DFT results

Calculations on Zn2HgMg2Te5 in R3m, No. 160 with GGA-PBE (remark: without LO-TO splitting) yield an ω_max(Γ) of 274 cm^-1. With GGA-PBE, we obtain for AlGaN2 in Pmn21, No. 31 a modulus of rigidity (Hill average) of 112.5 GPa, an isotropic Young's modulus in the Voigt–Reuss–Hill (VRH) scheme of 280.0 GPa, a polycrystalline Poisson's ratio ν (Hill average) of 0.245, a Vickers hardness (empirical model) of 16.98 GPa, a polycrystalline P-wave velocity of 8.482 km/s and a transverse sound velocity vt of the polycrystalline aggregate of 4.930 km/s.